Q: What does DFT-HSE06 give for InAl4S7 [Pmn21]?
A: The computed band gap Eg is 1.41 eV.